Calculated properties

monoclinic InAsTe₃ (space group #11) by r2SCAN+rVV10 => C46 -0.8 GPa
orthorhombic MoCoP (space group #62) by r2SCAN => C44 138 GPa, C55 138 GPa, C66 164 GPa
monoclinic InSnF₃ (space group #11) by r2SCAN+rVV10 (remark: elastically unstable) => C11 76.7 GPa, C12 20.8 GPa, C13 19.6 GPa, C22 36.0 GPa, C23 9.0 GPa, C33 21.7 GPa
orthorhombic LaWB₄ (space group #55) by r2SCAN => C11 441 GPa, C12 45.4 GPa, C13 111 GPa, C22 431 GPa, C23 118 GPa, C33 400 GPa
rhombohedral Ti₂In₂N (space group #166) by r2SCAN => C11 184 GPa, C12 40.3 GPa, C13 96.9 GPa, C33 224 GPa, C44 54.7 GPa, C14 15.1 GPa
monoclinic Co₇Ga₃ (space group #12) by r2SCAN => C46 31.5 GPa
Y6AsTe3Se2 (space group C2/m) by r2SCAN+rVV10 => C44 60.1 GPa, C55 59.5 GPa, C66 41.5 GPa, C15 -25.2 GPa, C25 25.7 GPa, C35 0.3 GPa
MgP8N14 (space group Cmcm) by r2SCAN => C44 64.2 GPa, C55 65.0 GPa, C66 112 GPa
tetragonal La₈Sn₅Bi (space group #82) by r2SCAN => C16 0.1 GPa
monoclinic CaAuZn₁₁ (space group #12) by r2SCAN => C11 115 GPa, C12 67.2 GPa, C13 70.2 GPa, C22 127 GPa, C23 64.1 GPa, C33 134 GPa
tetragonal HfRh₃Al₂ (space group #123) by r2SCAN => C11 374 GPa, C12 85.6 GPa, C13 151 GPa, C33 329 GPa, C44 89.7 GPa, C66 82.3 GPa
tetragonal Ba₄Fe₃O₁₀ (space group #139) by r2SCAN+U => C11 207 GPa, C12 90.4 GPa, C13 76.9 GPa, C33 192 GPa, C44 56.9 GPa, C66 99.7 GPa
marrite (AgPbAsS₃) by r2SCAN => C46 -2.8 GPa
monoclinic LaAsO₃ (space group #14) by r2SCAN => C11 120 GPa, C12 46.6 GPa, C13 46.0 GPa, C22 210 GPa, C23 49.6 GPa, C33 166 GPa
monoclinic HgGaCl₃ (space group #4) by r2SCAN+rVV10 => C44 7.3 GPa, C55 12.3 GPa, C66 8.4 GPa, C15 14.8 GPa, C25 -2.5 GPa, C35 1.7 GPa
monoclinic BaAl₂P₂ (space group #14) by r2SCAN => C11 92.2 GPa, C12 20.5 GPa, C13 38.9 GPa, C22 80.2 GPa, C23 37.0 GPa, C33 83.2 GPa
SrNi2Ge (space group Pmmn) by r2SCAN => C44 16.5 GPa, C55 14.8 GPa, C66 54.5 GPa
monoclinic C₆H₈ClCuN₂ (space group #15) by r2SCAN+rVV10 => C11 20.0 GPa, C12 12.6 GPa, C13 12.5 GPa, C22 19.8 GPa, C23 10.9 GPa, C33 71.9 GPa
triclinic potassium trithiostannate (K₂SnS₃) (space group #2) by r2SCAN+rVV10 => C44 14.7 GPa, C55 6.3 GPa, C66 7.0 GPa, C14 2.2 GPa, C15 -3.0 GPa, C16 -2.4 GPa
BaGa(BO3)F2 (space group P63/m) by r2SCAN => C11 169 GPa, C12 76.9 GPa, C13 40.8 GPa, C33 91.8 GPa, C44 41.0 GPa
monoclinic Sr₂Pd₆P (space group #12) by r2SCAN => C46 -8.0 GPa
rhombohedral Sc₈CP₃Se₄ (space group #166) by r2SCAN => C11 193 GPa, C12 49.4 GPa, C13 58.6 GPa, C33 178 GPa, C44 75.5 GPa, C14 -14.1 GPa
triclinic C₉H₁₄ClNO₄S₂ (space group #2) by r2SCAN+rVV10 => C44 8.9 GPa, C55 11.9 GPa, C66 7.6 GPa, C14 -0.9 GPa, C15 -7.5 GPa, C16 2.2 GPa
triclinic C₁₄H₂₂I₂N₂O₄PtS₂ (space group #2) by r2SCAN+rVV10 => C24 -0.6 GPa, C25 5.6 GPa, C26 -2.1 GPa, C34 -6.0 GPa, C35 4.5 GPa, C36 -1.7 GPa
Mg2NiIn8 (space group P4/mmm) by r2SCAN => C11 81.0 GPa, C12 39.6 GPa, C13 41.0 GPa, C33 66.5 GPa, C44 7.6 GPa, C66 18.6 GPa
triclinic C₂₀H₂₆O₁₆Zn₂ (space group #2) by r2SCAN+rVV10 => C44 18.7 GPa, C55 4.8 GPa, C66 17.9 GPa, C14 4.0 GPa, C15 1.5 GPa, C16 1.7 GPa
triclinic FeGe₄P₄ (space group #1) by r2SCAN => C44 83.8 GPa, C55 103 GPa, C66 100 GPa, C14 -5.4 GPa, C15 3.6 GPa, C16 5.9 GPa
FeIn2TiO6 (space group P1) by r2SCAN+U => C24 5.1 GPa, C25 -2.6 GPa, C26 -1.1 GPa, C34 2.0 GPa, C35 -8.1 GPa, C36 -3.0 GPa
triclinic C₂₀H₂₀N₆NiO₁₀ (space group #2) by r2SCAN+rVV10 => C11 37.0 GPa, C12 16.6 GPa, C13 22.8 GPa, C22 27.3 GPa, C23 14.8 GPa, C33 43.2 GPa
triclinic MgV₄O₁₀ (space group #2) by r2SCAN+U => C44 25.2 GPa, C55 39.8 GPa, C66 30.2 GPa, C14 11.4 GPa, C15 -0.6 GPa, C16 3.1 GPa
orthorhombic Sc₆Ni₅Ru (space group #65) by r2SCAN => C44 52.7 GPa, C55 52.2 GPa, C66 36.8 GPa
tetragonal Ca₂MgPt₄Si₃ (space group #115) by r2SCAN => C11 159 GPa, C12 88.0 GPa, C13 114 GPa, C33 178 GPa, C44 48.1 GPa, C66 4.4 GPa